| Compound | Space group | Functional | Volume per atom [Å³ per atom] |
|---|---|---|---|
| PbSi₃Tl₅ | Cmce, No. 64 | r2SCAN | 27.0 |
| Ag₂AlBO₄ | P2₁/c, No. 14 | r2SCAN | 11.4 |